First-principles data

cubic ScNi4Cu in F-43m, neutral Sc antisite on the Cu site (Sc(Cu)), 24-atom cell, from the pure elements by r2SCAN+rVV10 (remark: doubtful: it includes the strain energy of another functional's geometry) -> formation energy E_f -1.7 eV
Ti5V3Al2N6 in P3m1, Mn substituting for V (site 1 of 3), 16.7% Mn by TASK -> spin polarisation near the Fermi level 30.92 %, net magnetic moment of the simulation cell (spin only) 8.266 μB, maximum site-projected spin moment 4.180 μB
LaP5 in P21/m, Ba substituting for La, 16.7% Ba by HSE06 (remark: doubtful: the result may owe much to the strain of another method's geometry) -> calculated width of the largest electronic gap close to E_F 0.353 eV, calculated HOMO-LUMO gap 0.000 eV
Sc2ZnGa in P4/mmm, Si substituting for Ga, 1 in 8 by HSE06 (remark: doubtful: it includes the strain energy of another functional's geometry) -> energy of substitution 0.0 eV
orthorhombic Zr3GaN(1 1 0) slab in Cmcm, 12.9 Å film by r2SCAN+D3(BJ)-ATM -> workfunction 3.3 eV
Ti2B in C2/m by PBEsol -> volume 13 Å^3/atom
monoclinic Y2IrSi2(0 1 0) slab in C2/m, 8.3 Å film by PBEsol -> workfunction 3.9 eV
tetragonal Hf5BN4 in I4/m, Se-on-N substitution (Se(N)), 1 in 12 by OFR2 (remark: doubtful: it includes the strain energy of another functional's geometry) -> energy of substitution 4.3 eV
Sn3Ge2 in Cm, Sb substituting for Ge (next to 3 Ge and 1 Sn), 1 in 12 by LDA -> DOS within ~0.4 eV of E_F 0.136 states/eV per atom
ordered InP0.75As0.25, (11-20) film, about 10 Å thick ({110} on the underlying cubic axes) by PBEsol -> a 7.262 Å, unit cell dimension b 13.91 Å, mean NN distance 2.540 Å, geometric thickness (center to center of the outermost atoms) 9.153 Å
trigonal Cd3Zn3Se5Te in P3m1, Ga-on-Zn substitution (Ga(Zn)) (site 2 of 3), 1 in 12 by r2SCAN+D3(BJ)-ATM (remark: doubtful: the moment doesn't fit the electron count, so bands are partly filled on this k-mesh) -> net magnetic moment of the simulation cell (spin only) 0.556 μB, maximum site-projected spin moment 0.141 μB
tetragonal NpOs2Si2 in I4/mmm by r2SCAN -> net magnetization 0.7 μB/atom
cubic PtIn2 in Fm-3m, Cd-on-In substitution (Cd(In)), 1 in 16 by LDA -> DOS within ~0.4 eV of E_F 0.412 states/eV per atom
orthorhombic YLu3Sc4In4O2 in Amm2 by SevenNet-0 (machine-learned potential) -> arithmetic mean of the Voigt and Reuss shear moduli 20.48 GPa, Young's modulus (Voigt–Reuss–Hill average) 56.17 GPa, frequency of the highest optical mode at Γ in the computed cell 327.1 cm⁻¹, energy relative to the composition-weighted average of Y2Sc2In2O and Lu2Sc2In2O in their I4/mmm forms -4.825 meV atom⁻¹, polycrystalline Poisson's ratio ν (Hill average) 0.371, longitudinal sound velocity v_l (polycrystalline) 3.840 km s⁻¹
monoclinic Ge3As2P in C2/m by TASK -> harmonic average of the effective mass of holes over crystal directions 0.355 m_0
monoclinic RbO2 in C2/c by LDA -> DOS within ~0.2 eV of E_F 1.648 states/eV per atom